Q: What does DFT (PBE) give for a sheet of GaIn₃Se₃S?
A: The calculated electronic band gap is 1.73 eV.

Q: What does PBE+D3(BJ) give for Mo₃WSe₃S₃Te₂ (Pm) (+4.5% (001) biaxial strain)?
A: The calculated electronic band gap is 0.00 eV.